## KMgP3O9 (R3, No. 146)
r²SCAN results
distance to the next valence band: 0.00 eV

## Na2BaTa2O7 (I4/mmm, No. 139)
r²SCAN results
mean Bader charge (Na): 0.90 e
mean Bader charge (Ba): 1.58 e
mean Bader charge (Ta): 2.98 e
mean Bader charge (O): -1.33 e

## NbFeIrAl (F-43m, No. 216)
r²SCAN results
absorption of a small sphere in water (400 to 700 nm): 8.2 μm²/μm³
absorption of a small sphere in water (700 to 1350 nm): 4.2 μm²/μm³

## CsI2Br (Pnma, No. 62)
r2SCAN+rVV10 results
mean Bader basin volume (Cs): 38.2 Å³
mean Bader basin volume (I): 45.6 Å³
mean Bader basin volume (Br): 40.5 Å³